{"compound": "hydroxylated ZrO2(-111) in the monoclinic phase, with 4.5 bridging OH/nm²", "system": "bis(ethylcyclopentadienyl)ruthenium adsorbed on a full inhibitor layer of 3-hexyne (bound by hexyne + H* → C6H11*; 3.0 per nm²), slab cell with a surface area of 1.33 nm²", "method": "r2SCAN+rVV10", "shortest distance from the molecule's C to an inhibitor's H [angstrom]": 2.56, "Ru height of the precursor above the pristine layer's top heavy atom [angstrom]": 3.4, "net Bader charge of the adsorbed molecule [e]": 0.01}
{"compound": "a-SiO2 (4.1 OH/nm²)", "system": "Mo(C6H6)2 adsorbed on a full inhibitor layer of bis(dimethylamino)dimethylsilane (bound by SiMe2(NMe2)2 + H* → SiC4H12N* + C2H7N; 2.1 per nm²), slab cell with a surface area of 1.45 nm²", "method": "r2SCAN+rVV10", "remark": "one patch of a glass that a learned potential made; the slab has a lower form", "shortest distance from the molecule's C to an inhibitor's H [angstrom]": 2.52, "Mo height of the precursor above the pristine layer's top heavy atom [angstrom]": 1.1, "net Bader charge of the adsorbed molecule [e]": 0.01}